First-principles data

crystal & space group & case & theory & remark & result \\
\hline
m-HfO$_2$ ($\bar{1}$01) slab in vacuum (P21/c, 8 cation layers) & - & with 3 × (O replaced by NH) on each face per 35 Å² cell & r²SCAN+rVV10 & not checked against measurements; sensitive to the arrangement of H; the k-mesh can miss a band edge & ionisation energy (mean of both faces) 4.74 eV; electron affinity (mean of both faces) 0.80 eV; theoretical band gap (counting any surface states) 3.9 eV \\
amorphous GaZnO_x (Ga/Zn = 2/1) & - & Zn atom (bonded to 4 O; 2.94 Å from the defect) at interstitial H (charge -1; as a hydroxyl; nearest metals Ga at 2.4 Å, Zn at 2.4 Å, Ga at 2.7 Å, Ga at 2.9 Å and Ga at 2.9 Å) & DFT-r2SCAN & not checked against measurements; a learned potential made the glass; metals trap two of the electrons, and in HSE06 such forms are almost never as stable as charge +1; includes a lasting rearrangement of the glass; without the cell's charged background, about 0.2 eV higher per unit of positive charge; with the core hole its sign may differ & initial-state Zn 1s binding-energy shift (relative to its element's mean in the defect-free film) 0.26 eV; initial-state Zn 1s binding-energy shift (relative to the same atom without the defect) 0.65 eV \\
non-crystalline InGaZnO$_4$ carrying 6.9 OH per nm² of surface & - & reacted trisilylamine (split into H8NSi3 (on O) and H (on Ga)), coverage 0.86 per nm² & r²SCAN on r²SCAN+rVV10 geometries & one small patch, and a learned potential made the glass; the surface is metastable, as it has a lower form; other products may be lower & shift of the vacuum level by the adsorbate (relative to the adsorbate-free surface) 0.24 eV \\
ZrCuSn intermetallic & Pnma & r2SCAN structure, axes b < a < c & DFT-r2SCAN & - & ballistic conductance per area (across the (001) plane) 0.271 ×10¹⁵ S/m²; ballistic conductance per area (across the (100) plane) 0.428 ×10¹⁵ S/m²; ballistic conductance per area (across the (010) plane) 0.296 ×10¹⁵ S/m²; ballistic conductance per area (across the (110) plane) 0.348 ×10¹⁵ S/m²; ballistic conductance per area (across the (101) plane) 0.399 ×10¹⁵ S/m²; ballistic conductance per area (across the (011) plane) 0.293 ×10¹⁵ S/m² \\
C$_2$HF$_5$ → CHF$_2$CF$_2$ + F (gas phase) & - & parent molecule: pentafluoroethane & PBE0-D3(BJ)//ωB97X-D3(BJ) & not checked against measurements & bond dissociation energy at 0 K 5.21 eV \\
reaction Rh(CH2CHCHCH2)(Cp)* → Rh(CH2CHCHCH2)* + (Cp)* on Rh(111) & - & - & optB88-vdW//rev-vdW-DF2 & this method puts whole depositions too far uphill & reaction energy (each species adsorbed separately) -0.60 eV \\
F-decorated dangling bond on an As atom bonded to two Ga and one In near the interface between Al$_2$O$_3$ and the In$_{0.5}$Ga$_{0.5}$As(110) substrate & - & 0.6 Å into the In0.5Ga0.5As from interface 1, the upper (110) face of In0.5Ga0.5As against Al2O3 & DFT-r2SCAN & one site in one model; shallow levels aren't counted; a lower structure may be missing; the passivant doesn't stay bonded at the defect; the defect moves or rebonds away from this site & stable charge across the gap of In0.5Ga0.5As -2 e \\
CH3Cl adsorbed on Si-terminated tetragonal MoSi2(112) & - & - & r²SCAN+rVV10//rev-vdW-DF2 & the same calculation in rev-vdW-DF2 missed its lab check & adsorption energy (negative if bound) -0.40 eV; formation energy (against CH4(g), HCl(g) and H2(g)) 0.54 eV \\
amorphous Si3N4 with 4.3 NH2 and 4.3 NH per nm² & - & surface Si atom (bonded to 3 N, and to O of the adsorbate; 1.9 Å below the adsorbate-free surface's top heavy atom) beside adsorbed atomic O, coverage 0.86 per nm² & r²SCAN on r²SCAN+rVV10 geometries & one small patch, and a learned potential made the glass; the surface is metastable, as it has a lower form; a bond of the surface opens & Bader charge of Si (ground state) 3.08 e; Bader charge of Si (with the core hole, counting its charge) 3.04 e \\
non-crystalline SiO$_2$ with 4.1 surface OH groups per square nanometer & - & reaction O-H* + AlCl3 → O-AlCl2* + HCl, 1.45 nm² cell & ωB97M-V//r²SCAN+rVV10 & not checked against measurements; one patch of a glass that a learned potential made; the slab has a lower form & reaction energy (from the separated reactants to the adsorbed products) -1.14 eV; reaction energy (from the separated reactants to the separated products) -0.87 eV; desorption energy of the gaseous product 0.27 eV \\
zinc blende Al$_{0.75}$Sc$_{0.25}$N doped with 8.33% La on the cation sites & - & stress-free, one quasi-random Al32Sc12La4N48 cell & r²SCAN+rVV10 & not checked against measurements & lattice constant a 4.583 Å \\
pristine (010) facet of β-phase Ga$_2$O$_3$ & - & reacted EtSH (split into C2H5S (on Ga) and H (on O)), coverage 0.73 per nm² & r²SCAN on r²SCAN+rVV10 geometries & the surface is metastable, as it has a lower form; other products may be lower & shift of the vacuum level by the adsorbate (relative to the adsorbate-free surface) -0.64 eV \\
excess hydrogen atom in a-Mo$_2$C & - & in one cell, at the most stable site, with nearby atoms Mo 1.81, Mo 1.88, Mo 2.00 Å away & DFT-r2SCAN & a learned potential made the glass & vibrational frequency of H in the fixed host (lowest of three modes) 627 cm⁻¹; vibrational frequency of H in the fixed host (middle of three modes) 1174 cm⁻¹; vibrational frequency of H in the fixed host (highest of three modes) 1565 cm⁻¹ \\
EtCOOH adsorbed on hydroxylated monoclinic ZrO2(-111), with 4.5 bridging OH per nm² & - & coverage 0.75 per nm², intact & ωB97M-V//r²SCAN+rVV10 & not checked against measurements; at best metastable, as a reacted form is lower in r2SCAN+rVV10; a bond of the surface opens & adsorption energy (negative if bound) -1.50 eV \\
HCOO_ads on nickel (111) & - & - & rev-vdW-DF2 & this method missed its lab check & formation energy (against H2O(g), CH4(g) and H2(g)) 1.13 eV \\
gas-phase dissociative electron attachment e⁻ + Al(tBu)Cl2 → Al(tBu)Cl + Cl⁻ & - & - & r²SCAN-D4//ωB97X-D3(BJ) & not checked against measurements & thermochemical threshold energy at 0 K 1.39 eV \\
diamond cubic Si & Fd$\bar{3}$m & interstitial germanium atom, in its lowest form at each charge & DFT-HSE06 & - & relaxation volume (charge +2, Fermi level at the valence band top) 16.5 Å³; relaxation volume (charge +2, Fermi level at the conduction band bottom) 10.8 Å³; slope of the formation energy with tensile biaxial strain in the (001) plane (charge +2, Fermi level at the valence band top) -127 meV/%; slope of the formation energy with tensile strain under uniaxial stress along [110] (charge +2, Fermi level at the valence band top) -59 meV/% \\
gaseous RuBr(CO)2 & - & name: bromodicarbonylruthenium & ωB97M-V without VV10//ωB97X-D3(BJ) & not checked against measurements & mean static electronic polarizability 13.4 Å³ \\
clean (0001) surface of cobalt & - & full inhibitor layer of ethanol (bound by EtOH → C2H5O* + ½ H2), 1.47 nm² cell, 5.4 molecules per nm² & rev-vdW-DF2//r²SCAN+rVV10 & r2SCAN+rVV10 missed its lab check on layers' densities and losses & mean reaction energy per molecule -0.71 eV; reaction energy of putting back the most weakly held molecule -0.49 eV \\
clean Si(001)-2x1 with its in-plane lattice constant changed by −1.5% & - & reaction In (second layer) + Si (top layer) → In (top layer) + Si (second layer) (direct exchange between the top two layers; the two bonded atoms swap places directly, with no adatom or vacancy to help), 2.29 nm² cell & r²SCAN+rVV10 & its electronic state is in doubt; the surface rearranged as it relaxed & zero-point correction to the reaction energy 0.00 eV \\
amorphous Al2O3 with 7.2 OH per nm² & - & reaction C2H5S* + H* → EtSH at a full inhibitor layer of ethanethiol (bound by EtSH + OH* → C2H5S* + H2O; 4.5 per nm²), 1.11 nm² cell & optB88-vdW//r²SCAN+rVV10 & r2SCAN+rVV10 missed its lab check on layers' densities and losses; one patch of a glass that a learned potential made; the slab has a lower form & reaction energy (to the adsorbed products) 0.80 eV; reaction energy (to the separated products) 2.06 eV; desorption energy of the gaseous product 1.26 eV \\
Ge(111), with one H on each top Ge atom, after replacing 0.8 H per nm² by I & - & reaction H(surface) + 1/2 I2(g) → I(surface) + 1/2 H2(g), 1.25 nm² cell & RPBE//r²SCAN+rVV10 & r2SCAN+rVV10 missed its lab check on metals & mean reaction energy (from zero up to this coverage) -0.83 eV \\
a single Cr adatom on bare θ-TaN(0001), ending in Ta & - & - & transition-state theory on RPBE with rev-vdW-DF2's prefactor & the same calculation in r2SCAN+rVV10 missed its lab check on barriers & rate per path of hopping in the easiest direction (25 °C) 3.8e+10 s⁻¹; rate per path of hopping in the easiest direction (100 °C) 8.5e+10 s⁻¹ \\
bare RuAl(110) & - & surface Ru atom (bonded to H, 6 Al and 4 Ru; level with the adsorbate-free surface's top heavy atom) beside reacted HCl (split into Cl (on Al and Ru) and H (on Ru)), coverage 1.00 per nm² & r²SCAN ΔSCF on r²SCAN+rVV10 geometries & its lab check passed, but had no case like this; other products may be lower & core-level Ru 3d5/2 binding-energy shift (relative to the substrate's own line) -0.07 eV; initial-state part of the Ru 3d5/2 shift (relative to the substrate's own line) 0.04 eV; final-state (screening) part of the Ru 3d5/2 shift (relative to the substrate's own line) -0.11 eV \\